Task: estimate the PET-MAD-S 1.6 (machine-learned potential) result for KCa<sub>2</sub>InI<sub>6</sub> (space group R3).
Answer: isotropic shear modulus μ (Hill approximation) 5.87 GPa, E<sub>Hill</sub> 15.73 GPa, elastic tensor component C<sub>11</sub> 25.19 GPa, elastic tensor component C<sub>12</sub> 15.14 GPa, elastic tensor component C<sub>13</sub> 12.67 GPa and elastic tensor component C<sub>33</sub> 18.59 GPa

Q: What does PBEsol give for HfVCN (space group P-6m2)?
A: The isotropic shear modulus μ (Hill approximation) is 161.1 GPa, the E<sub>Hill</sub> is 406.5 GPa, the elastic tensor component C<sub>11</sub> is 517.9 GPa, the elastic tensor component C<sub>12</sub> is 166.2 GPa, the elastic tensor component C<sub>13</sub> is 152.1 GPa and the elastic tensor component C<sub>33</sub> is 580.4 GPa.

Q: What does PBEsol give for SrIn<sub>2</sub>SnO<sub>6</sub> (space group R-3)?
A: The isotropic shear modulus μ (Hill approximation) is 48.46 GPa, the E<sub>Hill</sub> is 123.9 GPa, the elastic tensor component C<sub>11</sub> is 226.3 GPa, the elastic tensor component C<sub>12</sub> is 85.07 GPa, the elastic tensor component C<sub>13</sub> is 39.80 GPa and the elastic tensor component C<sub>33</sub> is 117.0 GPa.

Q: What does HSE06 give for Sc<sub>2</sub>SeO (space group R-3m)?
A: The isotropic shear modulus μ (Hill approximation) is 83.86 GPa, the E<sub>Hill</sub> is 204.9 GPa, the elastic tensor component C<sub>11</sub> is 234.5 GPa, the elastic tensor component C<sub>12</sub> is 66.10 GPa, the elastic tensor component C<sub>13</sub> is 67.59 GPa and the elastic tensor component C<sub>33</sub> is 233.6 GPa.

Task: estimate the LDA result for NaZnCl<sub>3</sub> (space group R-3).
Answer: isotropic shear modulus μ (Hill approximation) 12.97 GPa, E<sub>Hill</sub> 35.21 GPa, elastic tensor component C<sub>11</sub> 65.84 GPa, elastic tensor component C<sub>12</sub> 37.09 GPa and elastic tensor component C<sub>13</sub> 29.80 GPa

Task: estimate the PET-OMAD-S (machine-learned potential) result for ZnAlAsSe (space group R3m).
Answer: isotropic shear modulus μ (Hill approximation) 32.95 GPa, E<sub>Hill</sub> 84.56 GPa, elastic tensor component C<sub>11</sub> 115.4 GPa, elastic tensor component C<sub>12</sub> 43.10 GPa, elastic tensor component C<sub>13</sub> 35.81 GPa and elastic tensor component C<sub>33</sub> 125.2 GPa

Task: estimate the PET-MAD-S 1.6 (machine-learned potential) result for CsNa<sub>2</sub>TaS<sub>4</sub> (space group I-42m).
Answer: isotropic shear modulus μ (Hill approximation) 9.77 GPa, E<sub>Hill</sub> 25.75 GPa, elastic tensor component C<sub>11</sub> 44.38 GPa, elastic tensor component C<sub>12</sub> 19.86 GPa, elastic tensor component C<sub>13</sub> 14.59 GPa and elastic tensor component C<sub>33</sub> 31.01 GPa

Task: estimate the MACE-MPA-0 (machine-learned potential) result for Zr<sub>2</sub>Cu<sub>2</sub>GaAl (space group P-6m2).
Answer: isotropic shear modulus μ (Hill approximation) 65.91 GPa, E<sub>Hill</sub> 164.0 GPa, elastic tensor component C<sub>11</sub> 233.1 GPa, elastic tensor component C<sub>12</sub> 70.16 GPa, elastic tensor component C<sub>13</sub> 67.18 GPa and elastic tensor component C<sub>33</sub> 127.5 GPa